Relaxed structures from a DFT study of Zr on Ga's site in GaP (F-43m)

They can include metastable forms and reference structures, such as a clean host or a free molecule. Learned potentials proposed many of the starting structures, and made any amorphous part.

A periodic cell (Ga127P128Zr, charge +1), relaxed in HSE06:
256
Lattice="-10.9302 10.9302 10.9302 10.9302 -10.9302 10.9302 10.9302 10.9302 -10.9302" pbc="T T T"
Ga 10.907 8.151 -8.151
Ga 8.151 10.907 -8.151
P 6.829 6.829 -6.829
P 12.302 6.812 -6.812
P 9.561 9.561 -6.818
P 6.811 12.302 -6.812
Ga 5.462 5.462 -5.462
Ga 10.925 5.451 -5.451
Ga 8.189 8.189 -5.453
Ga 5.451 10.925 -5.451
P 6.833 4.099 -4.099
P 12.296 4.093 -4.093
P 4.099 6.833 -4.099
P 9.563 6.829 -4.094
P 6.828 9.563 -4.094
P 4.093 12.297 -4.093
Ga 5.474 2.732 -2.732
Ga 10.928 2.729 -2.729
Ga 16.383 2.741 -2.74
Ga 2.732 5.474 -2.732
Ga 8.197 5.463 -2.729
Ga 13.659 5.467 -2.732
Ga 5.463 8.198 -2.729
Ga 10.928 8.197 -2.729
Ga 2.729 10.929 -2.729
Ga 8.196 10.929 -2.729
Ga 5.466 13.659 -2.732
Ga 2.74 16.384 -2.74
P 1.447 1.448 -1.447
P 6.835 1.367 -1.367
P 12.296 1.365 -1.365
P 17.748 1.369 -1.369
P 4.118 4.118 -1.371
P 9.564 4.098 -1.365
P 15.025 4.101 -1.366
P 1.366 6.836 -1.367
P 6.837 6.837 -1.366
P 12.295 6.832 -1.365
P 4.098 9.565 -1.365
P 9.565 9.565 -1.366
P 1.365 12.296 -1.365
P 6.832 12.296 -1.366
P 4.101 15.025 -1.366
P 1.369 17.748 -1.369
Zr -0.001 0 0.001
Ga 5.478 0 0
Ga 10.93 0 0
Ga 16.382 0 0
Ga 8.201 2.734 0.002
Ga 13.659 2.734 -0.001
Ga 2.779 2.779 0.023
Ga 0 5.478 0
Ga 5.478 5.479 0.005
Ga 10.93 5.465 0
Ga 2.733 8.201 0.002
Ga 8.201 8.201 0.002
Ga 0 10.93 0
Ga 5.465 10.93 0
Ga 2.733 13.659 -0.001
Ga 0 16.382 0
P 1.447 -1.448 1.448
P 6.835 -1.366 1.367
P 12.296 -1.365 1.365
P 17.748 -1.369 1.37
P -1.449 1.449 1.448
P 4.112 1.369 1.37
P 9.564 1.365 1.365
P 15.025 1.367 1.367
P 1.369 4.112 1.37
P 6.835 4.102 1.367
P 12.296 4.098 1.366
P -1.367 6.835 1.367
P 4.101 6.836 1.367
P 9.565 6.832 1.366
P 1.365 9.564 1.365
P 6.832 9.565 1.366
P -1.365 12.296 1.365
P 4.098 12.296 1.365
P 1.366 15.025 1.367
P -1.37 17.748 1.369
Ga 5.473 -2.732 2.733
Ga 10.929 -2.729 2.729
Ga 16.383 -2.741 2.741
Ga 8.201 0.002 2.734
Ga 13.659 -0.002 2.734
Ga 5.477 2.741 2.741
Ga 10.931 2.729 2.729
Ga 16.386 2.733 2.733
Ga -2.733 5.474 2.733
Ga 2.74 5.477 2.741
Ga 8.201 5.467 2.733
Ga 13.663 5.464 2.729
Ga 0.001 8.201 2.734
Ga 5.467 8.201 2.733
Ga 10.931 8.197 2.729
Ga -2.729 10.929 2.729
Ga 2.729 10.932 2.729
Ga 8.196 10.932 2.73
Ga -0.002 13.659 2.734
Ga 5.463 13.663 2.729
Ga -2.741 16.383 2.741
Ga 2.732 16.387 2.733
Ga 2.778 0.023 2.779
Ga 0.023 2.779 2.779
P 6.833 -4.099 4.099
P 12.296 -4.093 4.093
P 4.118 -1.371 4.118
P 9.564 -1.365 4.098
P 15.025 -1.367 4.102
P 1.369 1.369 4.112
P 6.835 1.367 4.102
P 12.296 1.365 4.099
P -1.372 4.118 4.118
P 4.101 4.101 4.101
P 9.564 4.093 4.093
P 15.027 4.099 4.1
P -4.1 6.833 4.1
P 1.366 6.836 4.102
P 6.831 6.831 4.097
P 12.296 6.829 4.095
P -1.366 9.564 4.098
P 4.093 9.564 4.093
P 9.563 9.564 4.095
P -4.093 12.297 4.093
P 1.365 12.296 4.099
P 6.828 12.297 4.095
P -1.367 15.025 4.102
P 4.099 15.027 4.1
Ga 5.462 -5.462 5.463
Ga 10.925 -5.451 5.452
Ga 2.732 -2.732 5.474
Ga 8.197 -2.729 5.464
Ga 13.659 -2.733 5.467
Ga 0 0 5.478
Ga 5.478 0.005 5.479
Ga 10.93 0 5.465
Ga -2.733 2.733 5.474
Ga 2.74 2.741 5.477
Ga 8.201 2.733 5.467
Ga 13.662 2.729 5.464
Ga -5.463 5.463 5.463
Ga 0.005 5.479 5.479
Ga 5.468 5.468 5.468
Ga 10.935 5.452 5.452
Ga -2.729 8.198 5.464
Ga 2.732 8.201 5.467
Ga 8.198 8.198 5.457
Ga -5.452 10.925 5.452
Ga 0 10.93 5.465
Ga 5.451 10.936 5.452
Ga -2.733 13.659 5.467
Ga 2.729 13.663 5.464
P 6.829 -6.829 6.829
P 12.302 -6.812 6.812
P 4.099 -4.099 6.834
P 9.563 -4.095 6.829
P 1.366 -1.367 6.836
P 6.837 -1.366 6.837
P 12.295 -1.365 6.832
P -1.367 1.367 6.835
P 4.101 1.367 6.836
P 9.565 1.366 6.832
P -4.1 4.099 6.834
P 1.366 4.101 6.836
P 6.831 4.097 6.831
P 12.297 4.095 6.829
P -6.83 6.829 6.83
P -1.367 6.837 6.837
P 4.096 6.831 6.831
P 9.558 6.812 6.813
P -4.095 9.564 6.829
P 1.365 9.565 6.832
P 6.812 9.559 6.812
P -6.813 12.302 6.812
P -1.366 12.295 6.832
P 4.095 12.297 6.829
Ga 10.907 -8.151 8.151
Ga 8.189 -5.453 8.19
Ga 5.463 -2.729 8.198
Ga 10.928 -2.729 8.197
Ga 2.733 0.001 8.201
Ga 8.201 0.002 8.201
Ga 0.001 2.733 8.201
Ga 5.466 2.732 8.201
Ga 10.932 2.729 8.197
Ga -2.729 5.464 8.198
Ga 2.732 5.467 8.201
Ga 8.198 5.456 8.198
Ga -5.453 8.19 8.19
Ga 0.001 8.201 8.201
Ga 5.456 8.198 8.198
Ga 10.954 8.151 8.151
Ga -8.152 10.908 8.152
Ga -2.729 10.929 8.197
Ga 2.729 10.932 8.197
Ga 8.151 10.953 8.151
P 9.482 9.482 9.483
P 9.561 -6.818 9.561
P 6.829 -4.095 9.564
P 4.098 -1.365 9.565
P 9.565 -1.366 9.565
P 1.365 1.365 9.565
P 6.832 1.366 9.565
P -1.366 4.098 9.565
P 4.093 4.093 9.564
P 9.563 4.095 9.564
P -4.095 6.829 9.564
P 1.365 6.832 9.565
P 6.812 6.812 9.559
P -6.818 9.561 9.561
P -1.366 9.565 9.565
P 4.094 9.564 9.564
Ga 8.151 -8.151 10.907
Ga 5.451 -5.451 10.925
Ga 2.729 -2.729 10.929
Ga 8.196 -2.73 10.929
Ga 0 0 10.931
Ga 5.465 0 10.93
Ga -2.729 2.729 10.929
Ga 2.728 2.729 10.932
Ga 8.196 2.729 10.932
Ga -5.452 5.452 10.925
Ga 0 5.465 10.93
Ga 5.451 5.451 10.936
Ga -8.151 8.151 10.907
Ga -2.73 8.197 10.929
Ga 2.729 8.197 10.932
Ga 8.151 8.151 10.954
P 6.812 -6.812 12.302
P 4.093 -4.093 12.297
P 1.365 -1.365 12.296
P 6.832 -1.366 12.296
P -1.366 1.365 12.296
P 4.098 1.365 12.296
P -4.094 4.093 12.297
P 1.365 4.098 12.296
P 6.828 4.095 12.297
P -6.812 6.812 12.302
P -1.366 6.832 12.296
P 4.094 6.829 12.297
Ga 5.466 -2.733 13.659
Ga 2.733 -0.002 13.66
Ga -0.002 2.734 13.66
Ga 5.463 2.729 13.663
Ga -2.733 5.467 13.659
Ga 2.729 5.463 13.663
P 4.101 -1.367 15.025
P 1.366 1.367 15.025
P -1.367 4.102 15.025
P 4.099 4.099 15.028
Ga 2.74 -2.74 16.384
Ga 0 0 16.382
Ga -2.741 2.741 16.383
Ga 2.732 2.732 16.387
P 1.369 -1.369 17.749
P -1.37 1.369 17.748

A periodic cell (Ga127P128Zr, net moment 1 μB), relaxed in HSE06:
256
Lattice="-10.9302 10.9302 10.9302 10.9302 -10.9302 10.9302 10.9302 10.9302 -10.9302" pbc="T T T"
Ga 10.934 8.159 -8.147
Ga 8.16 10.934 -8.148
P 6.832 6.833 -6.83
P 12.301 6.803 -6.794
P 9.56 9.56 -6.817
P 6.803 12.302 -6.795
Ga 5.466 5.466 -5.466
Ga 8.195 8.195 -5.456
Ga 10.928 5.446 -5.443
Ga 5.447 10.929 -5.443
P 6.833 4.1 -4.1
P 12.298 4.087 -4.086
P 4.1 6.834 -4.1
P 9.562 6.828 -4.092
P 6.827 9.563 -4.092
P 4.087 12.298 -4.086
Ga 10.929 2.725 -2.725
Ga 8.197 5.463 -2.729
Ga 13.663 5.461 -2.728
Ga 5.463 8.197 -2.729
Ga 10.929 8.196 -2.729
Ga 2.724 10.93 -2.725
Ga 8.195 10.93 -2.729
Ga 5.461 13.664 -2.728
P 6.828 1.365 -1.367
P 12.298 1.362 -1.363
P 4.112 4.113 -1.371
P 9.562 4.095 -1.364
P 15.031 4.096 -1.365
P 6.835 6.835 -1.365
P 12.296 6.83 -1.364
P 4.095 9.563 -1.364
P 9.564 9.565 -1.365
P 1.362 12.299 -1.363
P 6.829 12.297 -1.365
P 4.096 15.031 -1.365
Zr -0.001 0 0
Ga 5.462 0 0
Ga 10.93 0 0
Ga 16.397 0 0
Ga 8.195 2.73 0
Ga 13.665 2.73 0.001
Ga 2.756 2.757 0.005
Ga -0.001 5.463 0
Ga 5.472 5.473 0
Ga 10.93 5.462 0
Ga 2.73 8.196 0
Ga 8.199 8.2 0.001
Ga -0.001 10.93 0
Ga 5.462 10.93 0
Ga 2.73 13.665 0.001
Ga -0.001 16.397 0
P 6.828 -1.365 1.368
P 12.298 -1.362 1.364
P 17.763 -1.363 1.371
P 4.096 1.363 1.371
P 9.561 1.362 1.364
P 15.031 1.365 1.368
P 1.362 4.098 1.371
P 6.829 4.096 1.365
P 12.297 4.095 1.364
P -1.366 6.829 1.368
P 4.096 6.83 1.365
P 9.563 6.83 1.365
P 1.362 9.562 1.364
P 6.829 9.564 1.365
P -1.363 12.299 1.364
P 4.095 12.297 1.365
P 1.365 15.031 1.368
P -1.364 17.763 1.371
P 1.448 -1.451 1.473
P -1.45 1.451 1.473
Ga 5.467 -2.732 2.738
Ga 10.929 -2.725 2.725
Ga 16.396 -2.731 2.734
Ga 8.195 0 2.734
Ga 13.664 0 2.734
Ga 5.464 2.731 2.734
Ga 10.93 2.725 2.725
Ga 16.392 2.732 2.738
Ga -2.733 5.468 2.738
Ga 2.731 5.465 2.734
Ga 8.196 5.461 2.728
Ga 13.663 5.463 2.729
Ga -0.001 8.196 2.734
Ga 5.461 8.197 2.728
Ga 10.93 8.196 2.729
Ga -2.726 10.93 2.726
Ga 2.724 10.931 2.726
Ga 8.195 10.93 2.729
Ga -0.001 13.664 2.734
Ga 5.463 13.663 2.729
Ga -2.732 16.396 2.734
Ga 2.731 16.392 2.738
Ga 2.769 -0.004 2.782
Ga -0.005 2.771 2.783
P 6.833 -4.1 4.101
P 12.298 -4.087 4.086
P 4.126 -1.372 4.135
P 9.563 -1.365 4.098
P 15.029 -1.365 4.102
P 1.369 1.37 4.113
P 6.831 1.365 4.102
P 12.296 1.365 4.098
P -1.372 4.128 4.136
P 4.097 4.098 4.1
P 9.562 4.087 4.086
P 15.026 4.1 4.101
P -4.101 6.834 4.101
P 1.365 6.832 4.102
P 6.826 6.827 4.091
P 12.297 6.828 4.092
P -1.366 9.564 4.099
P 4.087 9.562 4.086
P 9.563 9.563 4.093
P -4.088 12.298 4.086
P 1.365 12.297 4.099
P 6.827 12.297 4.092
P -1.366 15.029 4.102
P 4.1 15.027 4.101
Ga 10.931 5.446 5.443
Ga 5.447 10.932 5.444
Ga 5.466 -5.466 5.467
Ga 2.736 -2.737 5.48
Ga 8.198 -2.732 5.466
Ga 13.661 -2.731 5.464
Ga -0.001 0 5.473
Ga 5.482 0.002 5.487
Ga 10.93 0 5.465
Ga -2.737 2.737 5.48
Ga 2.734 2.735 5.475
Ga 8.198 2.731 5.464
Ga 13.661 2.732 5.466
Ga -5.467 5.466 5.467
Ga 0.001 5.484 5.488
Ga 5.463 5.464 5.464
Ga -2.732 8.199 5.466
Ga 2.731 8.199 5.465
Ga 8.193 8.194 5.451
Ga -0.001 10.93 5.465
Ga -2.732 13.662 5.465
Ga 2.731 13.661 5.466
P 4.103 -4.103 6.84
P 9.564 -4.098 6.829
P 1.366 -1.367 6.838
P 6.842 -1.368 6.844
P 12.295 -1.367 6.832
P -1.368 1.367 6.838
P 4.102 1.367 6.838
P 9.564 1.367 6.832
P -4.104 4.103 6.84
P 1.367 4.103 6.838
P 6.829 4.096 6.83
P 12.295 4.098 6.829
P -1.369 6.844 6.845
P 4.096 6.83 6.83
P 9.558 6.803 6.794
P -4.099 9.565 6.829
P 1.366 9.565 6.832
P 6.803 9.559 6.795
P -1.367 12.295 6.832
P 4.098 12.296 6.829
Ga 10.926 8.159 8.148
Ga 8.16 10.927 8.149
Ga 8.198 -5.465 8.196
Ga 13.662 -5.462 8.193
Ga 5.468 -2.733 8.202
Ga 10.93 -2.734 8.197
Ga 2.734 0 8.201
Ga 8.205 0.001 8.205
Ga 0 2.734 8.201
Ga 5.466 2.733 8.201
Ga 10.93 2.734 8.197
Ga -2.734 5.469 8.203
Ga 2.732 5.467 8.201
Ga 8.198 5.462 8.193
Ga 13.661 5.465 8.196
Ga -5.467 8.199 8.196
Ga 0 8.206 8.205
Ga 5.462 8.198 8.193
Ga -2.735 10.93 8.197
Ga 2.734 10.93 8.197
Ga -5.463 13.662 8.193
Ga 5.465 13.661 8.196
P 9.481 9.48 9.457
P 9.567 -6.832 9.559
P 6.833 -4.1 9.565
P 12.295 -4.101 9.563
P 4.1 -1.366 9.566
P 9.567 -1.368 9.567
P 1.365 1.366 9.565
P 6.834 1.367 9.566
P -1.367 4.101 9.566
P 4.094 4.095 9.565
P 9.564 4.101 9.563
P -4.102 6.834 9.565
P 1.367 6.835 9.566
P 6.817 6.817 9.56
P 12.293 6.832 9.559
P -6.834 9.567 9.56
P -1.369 9.568 9.567
P 4.101 9.565 9.563
P 6.833 12.293 9.56
Ga 8.173 -8.173 10.926
Ga 5.457 -5.457 10.93
Ga 2.73 -2.731 10.93
Ga 8.199 -2.735 10.931
Ga -0.001 0 10.93
Ga 5.467 0 10.93
Ga -2.731 2.731 10.93
Ga 2.73 2.73 10.931
Ga 8.199 2.735 10.93
Ga -5.458 5.457 10.93
Ga -0.001 5.468 10.93
Ga 5.457 5.457 10.931
Ga -8.174 8.173 10.926
Ga -2.736 8.2 10.931
Ga 2.734 8.2 10.93
Ga 8.173 8.173 10.935
P 6.817 -6.817 12.301
P 4.094 -4.095 12.296
P 1.365 -1.366 12.296
P 6.834 -1.367 12.295
P -1.366 1.366 12.296
P 4.1 1.366 12.295
P -4.096 4.095 12.296
P 1.366 4.101 12.295
P 6.833 4.1 12.295
P -6.818 6.817 12.301
P -1.368 6.835 12.295
P 4.1 6.834 12.295
Ga 5.466 -2.733 13.659
Ga 2.734 0 13.66
Ga -0.001 2.734 13.66
Ga 5.468 2.733 13.658
Ga -2.734 5.467 13.659
Ga 2.733 5.469 13.658
P 4.102 -1.367 15.023
P 1.366 1.367 15.023
P -1.368 4.102 15.022
P 4.103 4.103 15.021
Ga 2.734 -2.735 16.386
Ga -0.001 0 16.387
Ga 5.482 -0.002 16.374
Ga -2.736 2.735 16.386
Ga 2.736 2.737 16.381
Ga -0.002 5.484 16.373
P 1.369 -1.37 17.748
P -1.37 1.37 17.748
P 4.126 1.372 17.726
P 1.371 4.128 17.725
P 4.097 -4.098 17.761
P -4.098 4.098 17.761
Ga 2.769 0.004 19.079
Ga 0.003 2.771 19.078
P 1.448 1.451 20.387

A periodic cell (Ga127P128Zr, charge -1, net moment 2 μB), relaxed in HSE06:
256
Lattice="-10.9302 10.9302 10.9302 10.9302 -10.9302 10.9302 10.9302 10.9302 -10.9302" pbc="T T T"
Ga 10.95 8.169 -8.169
Ga 8.169 10.95 -8.169
P 6.834 6.834 -6.834
P 12.301 6.8 -6.8
P 9.563 9.564 -6.835
P 6.8 12.301 -6.8
Ga 5.469 5.469 -5.469
Ga 8.203 8.203 -5.47
Ga 10.933 5.448 -5.448
Ga 5.448 10.933 -5.448
P 6.837 4.103 -4.103
P 12.297 4.086 -4.086
P 4.102 6.837 -4.103
P 9.564 6.831 -4.099
P 6.831 9.565 -4.099
P 4.086 12.298 -4.086
Ga 5.469 2.738 -2.738
Ga 10.93 2.725 -2.725
Ga 16.4 2.727 -2.727
Ga 2.737 5.469 -2.738
Ga 8.201 5.468 -2.733
Ga 13.664 5.462 -2.729
Ga 5.468 8.201 -2.733
Ga 10.931 8.198 -2.736
Ga 2.725 10.93 -2.725
Ga 8.198 10.932 -2.736
Ga 5.462 13.664 -2.729
Ga 2.727 16.401 -2.727
P 1.455 1.456 -1.456
P 6.828 1.367 -1.366
P 12.299 1.363 -1.363
P 17.765 1.367 -1.367
P 4.13 4.13 -1.371
P 9.563 4.098 -1.365
P 15.029 4.099 -1.366
P 1.366 6.828 -1.366
P 6.844 6.844 -1.367
P 12.295 6.833 -1.367
P 4.098 9.564 -1.365
P 9.567 9.568 -1.369
P 1.363 12.299 -1.363
P 6.832 12.296 -1.367
P 4.099 15.029 -1.366
P 1.367 17.765 -1.367
Zr 0 0 0
Ga 5.456 0 0
Ga 10.93 0 0
Ga 16.404 0 0
Ga 8.194 2.732 -0.001
Ga 13.666 2.732 0.001
Ga 2.761 2.762 -0.019
Ga 0 5.456 0
Ga 5.482 5.483 -0.002
Ga 10.93 5.465 0
Ga 2.732 8.194 -0.001
Ga 8.205 8.205 0
Ga 0 10.93 0
Ga 5.465 10.93 0
Ga 2.732 13.667 0.001
Ga 0 16.405 0
P 6.828 -1.366 1.366
P 12.299 -1.363 1.363
P 17.765 -1.367 1.367
P 4.095 1.367 1.367
P 9.561 1.363 1.363
P 15.032 1.367 1.367
P 1.366 4.096 1.367
P 6.831 4.099 1.366
P 12.297 4.098 1.365
P -1.367 6.828 1.366
P 4.099 6.831 1.366
P 9.565 6.833 1.367
P 1.362 9.562 1.363
P 6.832 9.565 1.367
P -1.363 12.299 1.363
P 4.098 12.297 1.365
P 1.366 15.032 1.367
P -1.367 17.765 1.367
P 1.455 -1.455 1.455
P -1.456 1.456 1.455
Ga 5.469 -2.738 2.738
Ga 10.93 -2.725 2.725
Ga 16.4 -2.727 2.727
Ga 8.194 -0.001 2.732
Ga 13.666 0.001 2.732
Ga 5.46 2.727 2.727
Ga 10.93 2.725 2.725
Ga 16.391 2.738 2.738
Ga -2.738 5.469 2.738
Ga 2.727 5.46 2.727
Ga 8.197 5.462 2.729
Ga 13.659 5.468 2.733
Ga -0.001 8.194 2.732
Ga 5.462 8.197 2.729
Ga 10.929 8.198 2.736
Ga -2.725 10.93 2.725
Ga 2.725 10.93 2.725
Ga 8.198 10.929 2.736
Ga 0.001 13.667 2.732
Ga 5.468 13.66 2.733
Ga -2.727 16.401 2.727
Ga 2.737 16.391 2.738
Ga 2.761 -0.019 2.761
Ga -0.02 2.762 2.762
P 6.837 -4.103 4.103
P 12.297 -4.086 4.086
P 4.13 -1.371 4.13
P 9.563 -1.365 4.098
P 15.029 -1.366 4.099
P 1.366 1.367 4.095
P 6.831 1.366 4.099
P 12.297 1.365 4.098
P -1.371 4.13 4.13
P 4.096 4.096 4.096
P 9.563 4.086 4.086
P 15.023 4.103 4.103
P -4.103 6.837 4.103
P 1.366 6.831 4.099
P 6.827 6.828 4.093
P 12.296 6.831 4.099
P -1.365 9.564 4.098
P 4.086 9.563 4.086
P 9.564 9.564 4.102
P -4.086 12.298 4.086
P 1.365 12.297 4.098
P 6.831 12.296 4.099
P -1.366 15.029 4.099
P 4.103 15.023 4.103
Ga 10.933 -5.448 5.448
Ga 10.928 5.448 5.448
Ga -5.448 10.933 5.448
Ga 5.448 10.928 5.448
Ga 5.469 -5.469 5.469
Ga 2.737 -2.737 5.469
Ga 8.201 -2.733 5.468
Ga 13.663 -2.729 5.462
Ga 0 0 5.456
Ga 5.482 -0.002 5.483
Ga 10.93 0 5.465
Ga -2.738 2.738 5.469
Ga 2.727 2.727 5.46
Ga 8.197 2.729 5.462
Ga 13.659 2.734 5.468
Ga -5.469 5.469 5.469
Ga -0.003 5.483 5.483
Ga 5.461 5.461 5.461
Ga -2.734 8.201 5.468
Ga 2.729 8.197 5.462
Ga 8.193 8.193 5.461
Ga 0 10.93 5.465
Ga -2.729 13.664 5.462
Ga 2.733 13.66 5.468
P 6.834 -6.834 6.834
P 12.301 -6.8 6.8
P 4.102 -4.103 6.837
P 9.564 -4.099 6.831
P 1.366 -1.366 6.828
P 6.844 -1.367 6.844
P 12.295 -1.367 6.832
P -1.367 1.367 6.828
P 4.099 1.366 6.831
P 9.565 1.367 6.832
P -4.103 4.103 6.837
P 1.366 4.099 6.831
P 6.827 4.093 6.828
P 12.296 4.099 6.831
P -6.834 6.834 6.834
P -1.367 6.844 6.844
P 4.093 6.828 6.828
P 9.559 6.8 6.8
P -4.099 9.565 6.831
P 1.367 9.565 6.832
P 6.8 9.559 6.8
P -6.8 12.301 6.8
P -1.367 12.296 6.832
P 4.099 12.296 6.831
Ga 10.949 -8.169 8.169
Ga 8.203 -5.47 8.203
Ga 5.468 -2.733 8.201
Ga 10.931 -2.736 8.198
Ga 2.732 -0.001 8.194
Ga 8.205 0 8.205
Ga -0.001 2.732 8.194
Ga 5.462 2.729 8.197
Ga 10.929 2.736 8.198
Ga -2.734 5.468 8.201
Ga 2.729 5.462 8.197
Ga 8.193 5.461 8.193
Ga -5.47 8.203 8.203
Ga 0 8.205 8.205
Ga 5.461 8.193 8.193
Ga 10.911 8.169 8.169
Ga -8.169 10.95 8.169
Ga -2.736 10.932 8.198
Ga 2.736 10.929 8.198
Ga 8.169 10.911 8.169
P 9.475 9.475 9.475
P 9.563 -6.835 9.564
P 6.831 -4.099 9.565
P 4.098 -1.365 9.563
P 9.567 -1.369 9.568
P 1.363 1.363 9.561
P 6.832 1.367 9.565
P -1.365 4.098 9.564
P 4.086 4.086 9.563
P 9.564 4.102 9.564
P -4.099 6.831 9.565
P 1.367 6.833 9.565
P 6.8 6.8 9.559
P -6.835 9.564 9.564
P -1.369 9.568 9.568
P 4.102 9.564 9.564
Ga 8.169 -8.169 10.95
Ga 5.448 -5.448 10.933
Ga 2.725 -2.725 10.93
Ga 8.198 -2.736 10.932
Ga 0 0 10.93
Ga 5.465 0 10.93
Ga -2.725 2.725 10.93
Ga 2.725 2.725 10.93
Ga 8.198 2.736 10.929
Ga -5.448 5.448 10.933
Ga 5.448 5.448 10.928
Ga 0 5.465 10.93
Ga -8.169 8.169 10.95
Ga -2.736 8.198 10.932
Ga 2.736 8.198 10.929
Ga 8.169 8.169 10.911
P 6.8 -6.8 12.301
P 4.086 -4.086 12.297
P 1.362 -1.363 12.299
P 6.832 -1.367 12.295
P -1.363 1.363 12.299
P 4.098 1.365 12.297
P -4.086 4.086 12.297
P 1.365 4.098 12.297
P 6.831 4.099 12.296
P -6.8 6.8 12.301
P -1.367 6.833 12.295
P 4.099 6.831 12.296
Ga 5.462 -2.729 13.664
Ga 2.732 0.001 13.666
Ga 0.001 2.732 13.666
Ga 5.468 2.734 13.66
Ga -2.729 5.462 13.664
Ga 2.733 5.468 13.66
P 4.099 -1.366 15.029
P 1.366 1.367 15.032
P -1.366 4.099 15.029
P 4.102 4.103 15.023
Ga 2.727 -2.727 16.401
Ga 0 0 16.405
Ga -2.727 2.727 16.401
Ga 2.737 2.738 16.391
P 1.366 -1.367 17.765
P -1.367 1.367 17.765
